Simulation summary

According to RPBE//r²SCAN+rVV10, the reaction O-Ru(C5H5)* + H2O → O-Ru(OH)* + CpH (co-reactant's ligand exchange; following O-H* + RuCp2 → O-Ru(C5H5)* + CpH; the grafted Ru is bonded to one O and one OH of the surface) on α-cristobalite SiO2(101) with 4.9 single silanols per nm² (1.63 nm² cell) (remark: r2SCAN+rVV10 missed its lab check on barriers; a lower path may exist; a spin crossing wasn't calculated) has an activation energy from the adsorbed state of 1.38 eV, a relative energy of the transition state (zero = separated reactants) of 0.89 eV, a reverse barrier height with respect to an intermediate of 0.62 eV and a maximum uphill energy along the full pathway through desorption, from any state to any later one of 2.82 eV.
According to r²SCAN+rVV10, o-Hf0.5Zr0.5O2 (Pca2₁, polar) (film orientation (101), biaxial strain -3%, alloy model: one Hf16Zr16O64 SQS, domain state: single, tensor axes: 1 = long axis, 3 = P direction from the fluorite reference) (remark: not checked against measurements) has an e33 of -2.06 C/m², an e31 of -1.49 C/m², an e32 of -2.31 C/m², an e15 of -0.25 C/m² and an e24 of 0.66 C/m².
According to r²SCAN+rVV10, the polar Pca2₁ phase of Hf0.25Zr0.75O2 with 12.5 cat.% Gd and compensating vacancies on 3.12% of O sites (fully relaxed (zero stress), one Zr21Hf7Gd4O62 SQS realization, single ferroelectric domain, Voigt axes 1 ∥ long lattice vector and 3 ∥ P counted from fluorite) (remark: not checked against measurements; the polar phase is strongly distorted; a more distorted form of the stress-free polar phase is lower; linear only in small strains; functionals disagree widely) has an e33 of -1.14 C/m².
According to PBE0-D3(BJ)//ωB97X-D3(BJ), gaseous WI (name: tungsten monoiodide) (remark: not checked against measurements; includes a large, rough spin-orbit shift; probably a little low, as the bonds to iodine come out too short) has an EA (vertical) of 1.38 eV.
At the harmonic transition-state theory on optB88-vdW//rev-vdW-DF2 level, the reaction Mo(CH2CHCH2)Cp(CO)* → Mo(CH2CHCH2)(CO)* + (Cp)* on Mo(110) (remark: the same calculation in rev-vdW-DF2 missed its lab check on barriers; DFT didn't follow the whole path) shows a base-10 logarithm of the forward reaction rate constant in s⁻¹ at 200 °C of 3.5, a base-10 logarithm of the forward reaction rate constant in s⁻¹ at 300 °C of 5.2, a base-10 logarithm of the forward reaction rate constant in s⁻¹ at 400 °C of 6.4 and a log10 of the reverse rate coefficient in s⁻¹ per surface site at 300 °C, for unit coverages of the reacting species of 1.6.
According to HSE06 on r²SCAN geometries, an In atom (bonded to 5 O; 2.60 Å from the defect) at interstitial H (charge +1; as a hydroxyl; nearest metals In at 2.6 Å, In at 2.6 Å, In at 2.7 Å, Ga at 2.8 Å and Ga at 2.8 Å) in low-density amorphous InGaZnO4 (5.53 g/cm³) (remark: such values missed their lab check, which had only other elements; a learned potential made the glass; includes a lasting rearrangement of the glass) has a ¹¹⁵In NQCC (C_Q) of 264 MHz.
According to LAK on r²SCAN geometries, an In atom (bonded to 5 O; 3.93 Å from the defect) at an O vacancy holding one H (charge -1; as H on metal; the missing O was bonded to 2 In and 2 Zn; nearest metals Zn at 1.8 Å, Zn at 1.9 Å, In at 2.1 Å, In at 2.5 Å and Zn at 3.6 Å) in amorphous In-Ga-Zn-O (In:Ga:Zn = 4:2:3) (remark: such values missed their lab check, which had only other elements; a learned potential made the glass; it may ionize in a larger cell; metals trap two of the electrons, and in HSE06 such forms are almost never as stable as charge +1) has a ¹¹⁵In NQCC (C_Q) of 188 MHz.
According to r²SCAN+rVV10, polar orthorhombic (Pca21) Hf0.5Zr0.5O2 with Ce on 6.25% of the cation sites ((111) film at 0% biaxial strain, one quasi-random Hf15Zr15Ce2O64 cell) has a volume per cation site of 34.02 Å^3, an average polar anion displacement relative to the fluorite structure of 0.279 Å and an average biaxial film stress σ_f (compressive negative) of 0.3 GPa.